{"compound": "hydroxylated wz-ZnO(0001) (5.6 μ-OH nm⁻²)", "system": "C atom (in C2H6Al; bonded to 3 H and Al; C-Al 1.96 Å) of reacted AlMe3 (split into C2H6Al (on O) and CH3 (on Zn)), coverage 0.92 per nm²", "method": "r2SCAN ΔSCF on r2SCAN+rVV10 geometries", "remark": "not checked against measurements; the slab has an unscreened polarization field; other products may be lower", "C 1s CLS (reference: C bonded to 3 H and Al in TMAl gas) [eV]": -3.02, "initial-state C 1s binding-energy shift vs. C bound to 3 H and Al in gas-phase trimethylaluminum [eV]": -2.11, "final-state part of the C 1s binding-energy shift vs. C bonded to 3 H and Al in gas-phase TMA [eV]": -0.91}
{"compound": "reactant complex of the gas-phase ligand exchange Rh(hfac)(CO)2 + AlCl3 → RhCl(CO)2 + Al(hfac)Cl2", "system": "singlet; hfac: hexafluoroacetylacetonate", "method": "r2SCAN-D4//ωB97X-D3(BJ)", "remark": "not checked against measurements", "H_rel (298 K, separated reactants as zero) [kJ/mol]": -71.3}
{"compound": "reaction Rh(EtCp)(cod)* → Rh(EtCp)* + cod* on Rh(211)", "system": "cod: 1,5-cyclooctadiene", "method": "optB88-vdW//rev-vdW-DF2", "remark": "the same calculation in rev-vdW-DF2 missed its lab check; the barrier may be far too high, as the path may not begin at the reactant's lowest pose; DFT didn't follow the whole path", "E_TS relative to the gas-phase reactant [eV]": -2.72}
{"compound": "AlAs (F-43m) with Be on 1.56% of the Al sites (3.4×10²⁰ cm⁻³)", "system": "periodic array of neutral dopants, at the undoped r2SCAN lattice", "method": "r2SCAN meta-GGA", "remark": "not checked against measurements", "average linear lattice strain if the cell were allowed to relax [%]": -0.122, "dopant-induced linear strain normalized to dopant density [Å3]": -3.57, "computed bandgap shift caused solely by the dopants' lattice strain [eV]": -0.006}
{"compound": "O-vacancy defect in a-In-Ga-Zn-O of metal composition In:Ga:Zn = 5:1:6 (atomic)", "system": "162-atom sample no. 3", "method": "HSE06 (relaxed in HSE06) + transition-state theory with r2SCAN prefactors", "remark": "a learned potential made the glass; not checked against measurements; corrected for the glass's own relaxation", "log10 of the diffusion prefactor in cm²/s (charge +2, 100 to 400 °C)": -2.4}
{"compound": "wurtzite GaN", "space_group": "P63mc", "system": "Mn on Ga's site next to interstitial F, charge 0, spin 3/2, about Cs symmetry, nucleus: Ga with 4 N at 1.93 to 1.94 Å, 3.26 Å from the atom with the most spin, mean of 2 alike", "method": "HSE06 hybrid DFT", "remark": "the isotropic part lacks core polarization", "Fermi contact term for ⁶⁹Ga [MHz]": 25.5, "dipolar hyperfine coupling T(⁶⁹Ga) (A∥ = A_iso + 2T) [MHz]": 1.55}
{"compound": "bare (-111) surface of monoclinic ZrO2", "system": "band of the Hf-Cl stretch of Cl bonded to Hf (one mode per cell) at the reacting site before the step HfCl3* → HfCl2* + Cl* (earlier: HfCl4 dissociates at its bond to Cl), 1.3 nm² cell", "method": "DFT (PBEsol)", "remark": "such values missed their lab check in r2SCAN+rVV10", "harmonic vibrational frequency [1/cm]": 388}
{"compound": "atomic N adsorbed on Al/Cu-terminated θ-CuAl2(101)", "method": "rev-vdW-DF2", "remark": "the surface itself rearranges", "closest N(ads)–Al(surf) contact [angstrom]": 1.90}
{"compound": "reaction of Al(CH3)Cl2 with HCl to form AlCl3 and CH4 in the gas phase", "method": "transition-state theory with Eckart tunneling on PW6B95-D3(BJ)//ωB97X-D3(BJ)", "remark": "the same calculation in ωB97M-V missed its lab check on rates", "common logarithm of the high-pressure limiting rate coefficient in cm³ molecule⁻¹ s⁻¹ at 100 °C": -15.4, "common logarithm of the high-pressure limiting rate coefficient in cm³ molecule⁻¹ s⁻¹ at 200 °C": -15.0, "common logarithm of the high-pressure limiting rate coefficient in cm³ molecule⁻¹ s⁻¹ at 300 °C": -14.7, "common logarithm of the high-pressure limiting rate coefficient in cm³ molecule⁻¹ s⁻¹ at 400 °C": -14.4}
{"compound": "bare monoclinic HfO2(001)", "system": "F atom (bonded to Xe, and to Hf of the surface) of intact adsorbed XeF2, coverage 0.95 per nm²", "method": "HSE06 ΔSCF on r2SCAN+rVV10 geometries", "remark": "its lab check passed, but had no case like this; the surface is metastable, as it has a lower form; at best metastable, as a reacted form is lower; less sure, as electrons probably drifted into a level that the hole pulls down", "BE(F 1s) relative to E_vac of the surface prior to adsorption (single-line experimental calibration) [eV]": 691.11}
{"compound": "O-deficient site (V_O) with added N close to the a-ZrO2/a-Al2O3 interface", "system": "0.1 Å into the amorphous Al2O3 from interface 1", "method": "r2SCAN meta-GGA", "remark": "one site in one model; a metastable level in HSE06; includes a wider rearrangement of the stack; the same calculation in HSE06 missed its lab check", "(0/-1) charge transition level above the a-ZrO2 VBM [eV]": 1.38}
{"compound": "saddle point for the gas-phase Ta(CH3)3Cl2 + PH3 → Ta(CH3)2(PH2)Cl2 + CH4 protonolysis reaction", "system": "singlet path", "method": "ωB97X-D3(BJ)", "incipient H–C bond distance [angstrom]": 1.57, "Mayer bond order of the developing hydrogen–carbon bond": 0.26}
{"compound": "cubic scandia", "space_group": "Ia-3", "system": "Mg–vacancy defect pair (MgSc–VO), charge -1, on the Sc site with 6 O at 2.12 Å, atom: O with 3 Sc at 2.05 to 2.13 Å and 1 Mg at 2.13 Å, 2.1 Å from the defect", "method": "r2SCAN ΔSCF", "remark": "such values missed their lab check", "O 1s core-level shift (CLS) referenced to the ideal bulk crystal [eV]": -0.53, "initial-state component of the oxygen 1s XPS chemical shift, referenced to the defect-free host [eV]": -0.53, "core-hole screening component of the oxygen 1s XPS chemical shift vs. the defect-free crystal [eV]": 0.00}
{"compound": "Te-doped GaAlAs2 (P-4m2, 1.56% of As sites substituted, 3.4×10²⁰ cm⁻³)", "system": "ordered alloy, periodic array of neutral dopants, at the undoped r2SCAN lattice, no spin-orbit coupling", "method": "TASK on r2SCAN geometries", "remark": "the same calculation in HSE06 missed its lab check", "m*_e,opt of the undoped host in the RBA at matched carrier density [m₀]": 0.281, "unscreened plasmon energy of the undoped host at matched electron density in the rigid-band approximation (RBA) [eV]": 1.30}
{"compound": "Si(111):F with one F per top Si", "system": "etch step (*Si)SiF3 + Cl(g) → *Si• + SiClF3(g) (Cl• breaking the last Si-Si back bond; once the site has reacted with 2 F2), 1.15 nm² cell", "method": "HSE06-D3(BJ)//r2SCAN+rVV10", "remark": "not checked against measurements; an adsorbed atom starts beneath the surface; its electronic state is in doubt; without the halogen atom's spin-orbit coupling", "energy of reaction from the isolated reactants to the adsorbed products, without desorption [eV]": -3.20}
{"compound": "O_N near the Si3N4/GaN heterointerface on the polar faces", "system": "1.4 Å into the GaN from interface 1, the Ga face, (0001), of GaN against Si3N4", "method": "TASK", "remark": "one site in one model; shallow levels aren't counted", "stable charge from the valence band maximum to the conduction band minimum of GaN [e]": 1}
{"compound": "wurtzite aluminum nitride", "system": "Cr atom occupying an Al lattice site (CrAl), charge +1, spin 1, about C3v symmetry, nucleus: Cr with 4 N at 1.86 to 1.89 Å, part of the defect and with the most spin", "method": "PBEsol on HSE06 geometries", "net spin within the atom's Voronoi cell [electrons]": 1.849}
{"compound": "product complex of the gas-phase ligand exchange Ti(N(CH3)2)2Cl2 + Zn(C2H5)2 → Ti(N(CH3)2)2(C2H5)Cl + Zn(C2H5)Cl", "system": "singlet", "method": "ωB97X-D3(BJ)", "MBO(N–Zn) for the longer additional inter-reactant bond": 0.24, "q_Hirshfeld (first reactant fragment) [e]": -0.11}
{"compound": "diamond-cubic germanium", "system": "B–vacancy defect pair (BGe–VGe), net spin 0 μB at charge -1 and 1 μB at charge -2", "method": "HISS", "remark": "the spin is unsure; the pair isn't bound at some charges; other motions may carry the capture; such barriers missed their lab check, and real ones can be far lower", "Marcus-theory energy barrier to hole capture, initial charge -2 [eV]": 0.45}
{"compound": "adsorbate-free (100) surface of Si0.5Ge0.5 with p(2×2)-ordered tilted dimers", "system": "surface Si atom (bonded to 3 Ge, and to O of the adsorbate; 1.6 Å below the adsorbate-free surface's top heavy atom) beside adsorbed atomic O, coverage 0.82 per nm²", "method": "HSE06 ΔSCF on r2SCAN+rVV10 geometries", "remark": "one random arrangement of the alloy; a bond of the surface opens", "BE(Si 2p3/2) relative to E_vac of the surface prior to adsorption (single-line experimental calibration) [eV]": 104.94, "Si 2p3/2 binding energy shift relative to the substrate peak [eV]": 0.71}
{"compound": "N-doped 180° (010) domain wall (N on the O site) in the polar orthorhombic Pca2_1 phase of Hf0.5Zr0.5O2", "system": "with the tetragonal pattern kept and the polar layers in register, cations ordered in planes that alternate along c, at -2% biaxial strain across the polar axis, charge -1, defect at (0.25, 0.75, 0.25) of the non-polar parent's cell, 3-fold O site, one defect per 53 Å² of wall", "method": "PBEsol on r2SCAN+rVV10 geometries", "remark": "not checked against measurements; uncorrected for its images' field, which can attract the wall", "absolute difference in defect energy between the two domains [eV]": 0.053}
{"compound": "amorphous In-Zn oxide (In:Zn = 1:3)", "system": "In atom (bonded to 5 O; 2.98 Å from the defect) at an O vacancy holding two H (charge +2; as one H on metal and a hydroxyl; the missing O was bonded to 1 In and 3 Zn; nearest metals In at 1.9 Å, Zn at 2.2 Å, Zn at 2.2 Å, Zn at 2.3 Å and In at 3.3 Å)", "method": "LAK on r2SCAN geometries", "remark": "such values missed their lab check, which had only other elements; a learned potential made the glass; the sign means little, as η is near 1", "¹¹⁵In quadrupolar coupling constant C_Q [MHz]": 83}
{"compound": "indium interstitial in amorphous La2O3", "system": "charge +1, Fermi level at mid-gap, mean over cells' lowest sites", "method": "r2SCAN meta-GGA", "remark": "not checked against measurements; a learned potential made the glass; the glass settled further in some cells", "solution energy referenced to bulk In [eV]": -0.55, "solution energy relative to an isolated In atom [eV]": -2.95}
{"compound": "(100) facet of HfF4", "system": "ligand transfer F* + WCl6 → Cl* + WFCl5, which hands Cl to a top Hf atom (originally bonded to 6 F), 1.52 nm² cell", "method": "rev-vdW-DF2//r2SCAN+rVV10", "remark": "not checked against measurements", "ΔE_ads before reaction (negative if bound) [eV]": -0.63, "ΔE_r from isolated reactants to desorbed products [eV]": 0.05, "energy of reaction from the isolated reactants to the adsorbed products, without desorption [eV]": -0.56, "desorption energy of the product molecule [eV]": 0.61}
{"compound": "zirconium", "space_group": "P63/mmc", "system": "Sn solute", "method": "PBEsol on r2SCAN geometries", "remark": "the same calculation in r2SCAN missed its lab check on differences between solutes", "activation energy for vacancy-mediated diffusion at equilibrium, referenced to the most stable site [eV]": 3.03}
{"compound": "Si vacancy (V_Si) near the SiO2/4H-SiC(1-100) interface", "system": "3.8 Å into the 4H-SiC from interface 2, at a site bonded to 4 C", "method": "r2SCAN meta-GGA", "remark": "one site in one model; the same calculation in HSE06 missed its lab check", "(-2/-3) charge transition level above the VBM of 4H-SiC [eV]": 2.51}
{"compound": "H interstitial defect near the Al2O3–Al0.25Ga0.75N(0001) interface", "system": "2.4 Å into the Al0.25Ga0.75N from interface 2, the N face, (000-1), of Al0.25Ga0.75N against Al2O3, bonded to 1 N at charge +1, bonded to 2 Al + 1 Ga at charge -1", "method": "HSE06 hybrid DFT", "remark": "one site in one model; a metastable level; this method missed its lab check; includes rebonding", "defect transition level above the valence band of Al0.25Ga0.75N for charge 0 → -1, without lattice relaxation after the transition [eV]": 3.25, "E_rel (q: 0 → -1, after the vertical transition) [eV]": 1.34, "defect transition level above the valence band of Al0.25Ga0.75N for charge -1 → 0, without lattice relaxation after the transition [eV]": 0.80, "E_rel (q: -1 → 0, after the vertical transition) [eV]": 1.10, "offset ΔQ of the potential energy minima in the configuration coordinate diagram, 0/-1 [amu^½ Å]": 1.9}
{"compound": "amorphous In-Ga-Zn oxide (In:Ga:Zn = 1:4:1)", "system": "O atom (neighbours Ga at 1.81 Å (which has 4 O), Ga at 1.85 Å (4 O), Zn at 1.99 Å (5 O)), defect-free, quenched sample 1, 1 eV broadening, energy scale calibrated to ZnO's measured peak", "method": "LAK with a full core hole on r2SCAN geometries", "remark": "such values missed their lab check; a learned potential made the glass", "O K-edge onset energy (σ = 0.25 Mb) [eV]": 532.70, "O K-edge XAS centroid (528–548 eV) [eV]": 538.57, "energy of the 1st of 3 peaks in the oxygen K-edge X-ray absorption spectrum [eV]": 534.6, "energy position of oxygen K-edge XANES peak 2 of 3 [eV]": 536.6, "hν at O K-edge XAS peak 3 of 3 [eV]": 542.6}
{"compound": "gaseous C2H3Cl", "system": "name: chloroethylene", "method": "binary-encounter-Bethe (BEB) theory on G0W0 levels//ωB97X-D3(BJ)", "remark": "not checked against measurements", "total ionisation cross section σ_ion for 12 eV electrons [Å²]": 0.271, "total ionisation cross section σ_ion for 15 eV electrons [Å²]": 1.17, "total ionisation cross section σ_ion for 20 eV electrons [Å²]": 3.05, "total ionisation cross section σ_ion for 30 eV electrons [Å²]": 5.83, "total ionisation cross section σ_ion for 50 eV electrons [Å²]": 8.06, "total ionisation cross section σ_ion for 70 eV electrons [Å²]": 8.47}
{"compound": "chlorinated rutile TiO2(110) surface with 2.6 terminal and 2.6 bridging Cl atoms per nm²", "system": "etch step *TiCl2 + *O + HF(g) + H2O(g) → *TiCl2-F + *O-H + H2O(g), where F is shared with Ti (HF splitting its H-F bond over TiCl2 and O, with H2O as the proton's relay), at a site where one Ti atom starts bonded to O at 1.83, O at 1.84, O at 1.96, O at 2.01, Cl at 2.47, Cl at 2.50 Å, 1.15 nm² cell", "method": "r2SCAN+rVV10", "remark": "not checked against measurements; a barrierless path may exist; a higher saddle may lie on the way; includes the strain of a crowded layer; other bonds change too; sensitive to the slab's thickness; the barrier may be largely the molecule's release from another site; the saddle covers only a later part of the step", "largest cumulative energy rise from any state to a later one on the reaction and desorption pathway [eV]": 1.69}
{"compound": "monoclinic gallium(III) oxide", "system": "Ca atom occupying a Ga lattice site (CaGa), charge +1, spin 1, on the Ga site with 6 O at a mean 2.00 Å, about C1 symmetry, nucleus: Ga with 4 O at 1.81 to 1.88 Å, 3.59 Å from the atom with the most spin", "method": "DD-PBE0 on HSE06 geometries", "net spin within the atom's Voronoi cell [electrons]": -0.005}
{"compound": "gas-phase ion-pair formation e⁻ + GeH3(NHtBu) → GeH3⁻ + NHtBu⁺ (rearranged) + e⁻", "method": "CCSD(T)//ωB97X-D3(BJ)", "remark": "not checked against measurements", "minimum energy thermochemically required for the reaction at 0 K [eV]": 6.79}